Computed values

## α-cristobalite SiO2(101) surface with 4.9 single silanol groups/nm², reaction OH* + tBuOH → OtBu* + H2O (surface group's replacement), cell area 1.63 nm²
HSE06-D3(BJ)//r2SCAN+rVV10 with a ωB97M-V cluster correction results
remark: not checked against measurements
adsorption energy before reaction (negative if bound): -0.94 eV
reaction energy (from the separated reactants to the separated products): -0.19 eV
reaction energy (from the separated reactants to the adsorbed products, before desorption): -0.81 eV
desorption energy of the gaseous product: 0.62 eV

## OH/H-terminated Ge(100)-(2×1) (one of each per dimer, all OH on the same side of the dimer row), band of the symmetric N-C stretch of CH3 bonded to N (3 modes per cell) at the reacting site after the step O-H* + Hf(NMe2)4 → O-Hf(NMe2)3* + HNMe2, 1.3 nm² surface cell
rev-vdW-DF2 results
remark: not checked against measurements; the product may have lower forms
infrared intensity (per cell, field normal to the surface): 8.4 km/mol

## added Ca atom in a-La2O3, q = +2 e, Fermi level in mid-gap, arithmetic mean over the global-minimum sites of the cells
r2SCAN+rVV10 on r2SCAN geometries results
remark: not checked against measurements; a learned potential made the glass; the glass settled further in some cells
solution energy (against bulk Ca): -3.80 eV
solution energy (against a free Ca atom): -6.04 eV

## bixbyite In2O3, vacancy–Mg defect pair (V_In–Mg_In), In sites: CN = 6 to O, d_avg = 2.18 Å, and CN = 6 to O, d_avg = 2.19 Å, M = 0 μB (q = -2), 1 μB (q = -3), metastable at q = -2
HSE results
remark: one charge is never the lowest (negative U); a lower electronic state was found; the pair isn't bound at some charges; one vibration describes it poorly; from an extrapolated curve; such values missed their lab check
Huang Rhys factor (charge -3, from the geometry of charge -2): 120